{"compound": "high quartz (silicon(IV) oxide)", "system": "-1.5% strain applied along the [1-100] axis", "method": "non-SCC DFTB (tight binding)", "total energy per atom referenced to zero strain [meV per atom]": 1.113, "stress along the uniaxial loading direction (positive for tension) [GPa]": -1.804}
{"compound": "Se1 Te1 Zn2", "space_group": "#156", "method": "PW91", "CBM effective mass [m_0]": 0.09}
{"compound": "SnSi5Ge6", "space_group": "Cm", "method": "DFT-PBEsol", "lattice parameter a [Å]": 13.23, "unit cell dimension b [Å]": 3.990, "lattice parameter c [Å]": 11.30, "calculated density [g cm⁻³]": 4.279, "average nearest-neighbor distance [Å]": 2.415, "conventional unit-cell parameter β [deg]": 115.2}
{"compound": "Ga1 In1 Te2", "system": "2D sheet", "method": "HSE03", "remark": "doubtful", "ionization potential [eV]": 5.74}